DFT results

r2SCAN run on an O vacancy with added 2 H near the interface of amorphous HfO2 on amorphous InGaZn4O7, 0.9 Å into the amorphous InGaZn4O7 from interface 2 (remark: one site in one model; a metastable level in HSE06; the glass itself may hold the carrier; the passivant doesn't stay bonded at the defect; the defect moves or rebonds away from this site; a nearby site is lower; a lower state of another sort isn't counted; its depth differs with its charge; the same calculation in HSE06 missed its lab check) finished: defect level (+4/+3) above E_V of a-InGaZn4O7 = 0.51 eV
r2SCAN run on defect complex of Al_Zn and H near the interface of amorphous Al2O3 on amorphous InGaZn4O7, at a depth of 0.1 Å in amorphous InGaZn4O7 from interface 1 (remark: one site in one model; a metastable level in HSE06; the glass itself may hold the carrier; the passivant doesn't stay bonded at the defect; the same calculation in HSE06 missed its lab check) finished: defect level (+1/0) above E_V of a-InGaZn4O7 = 0.55 eV